DFT results

[r2SCAN] CaPt5Sb2 (calcium platinum antimonide) (Immm): mean Bader charge (Ca) = 1.48 e, mean Bader charge (Pt) = -0.58 e, mean Bader charge (Sb) = 0.70 e
[r2SCAN] Hf2FeRu (P4/mmm): resistivity times mean free path along worst axis = 25.6 ×10⁻¹⁶ Ω m²
[r2SCAN] Ti6VBi intermetallic (Amm2): electrons per atom (filled shells, Bi 6p) = 3.8, band centre from the Fermi level (filled shells, Bi 6p) = -4.05 eV
[r2SCAN] TlPu(AsO4)2 (C2/m): net magnetic moment = 0.2 μB per atom
[r2SCAN + spin-orbit coupling] SrLaO2I (Cmcm): valence spin splitting = 0.00 meV, valence spin splitting coefficient α = 0.00 eV Å, conduction spin splitting = 0.00 meV, conduction spin splitting coefficient α = 0.00 eV Å
[r2SCAN] NbH (Cccm): colour CIELAB (L*) = 78, colour CIELAB (a*) = 0.00, colour CIELAB (b*) = 3, colour CIELAB (C*) = 3
[r2SCAN] EuMg2Si2 (europium magnesium silicide) (I4/mmm): volume = 21 Å³ per atom
[r2SCAN+U+rVV10] Cs2CuHgCl6 (cesium copper mercury chloride) (I4/mmm): volume = 28 Å³ per atom
[r2SCAN] NH4CaCl3 (Pmc2_1): shear modulus = 13.5 GPa, Young's modulus = 34.7 GPa, Poisson ratio = 0.29, density = 1.84 g/cm³, hydrostatic bulk modulus = 27.4 GPa, universal anisotropy index = 0.63
[r2SCAN+rVV10] La2GeBi (Cmcm): quadrupole coupling size (Bi) = 18.7 MHz, highest NQR line (Bi) = 3.11 MHz
[r2SCAN] Zr4MnGa3 intermetallic (Pmm2): electrons per atom (filled shells, Zr 4d) = 3.0, band centre from the Fermi level (filled shells, Zr 4d) = -1.53 eV, electrons per atom (filled shells, Mn 3d) = 5.6, band centre from the Fermi level (filled shells, Mn 3d) = -2.74 eV, electrons per atom (filled shells, Ga 4s) = 1.1, band centre from the Fermi level (filled shells, Ga 4s) = -6.64 eV
[r2SCAN] Zr2MnPd intermetallic (P4/mmm): plasma frequency = 4.49 eV, rms Fermi velocity = 4.90 ×10⁵ m/s, resistivity times mean free path = 12.7 ×10⁻¹⁶ Ω m², lowest plasma frequency = 3.87 eV, highest plasma frequency = 4.76 eV, resistivity times mean free path along best axis = 11.2 ×10⁻¹⁶ Ω m²